Calculated properties

amorphous SiO2 dried to 1.4 free OH per nm², with strained Si atoms exposed, reaction Ge2H6 → Ge2H5* + H* (with the H going to the surface's O, opening one of the surface's Si-O bonds), in-plane cell area 1.45 nm², pressure of the gas 10 Pa; transition-state theory on optB88-vdW//r2SCAN+rVV10 (remark: r2SCAN+rVV10 missed its lab check on sticking probabilities; one patch of a glass that a learned potential made; the slab has a lower form); kB T² d ln k/dT for the reaction from the adsorbed state at 250 °C 1.33 eV; lg(k/s⁻¹) for the reaction starting from the adsorbed state, 250 °C 0.0; log10 kr (reverse reaction, kr in s⁻¹) at 250 °C -5.4; log10 of the reaction probability per impingement at T = 250 °C -10.5